Computed values

crystal, space group, system, theory, theoretical lowest dipole-allowed excitonic transition energy (using the G_0W_0 gap) [eV]
double perovskite ReSr2LiO6, I4/m, gap: G0W0, "the Bethe-Salpeter equation (on r2SCAN's bands, from G0W0's gap)", 3.21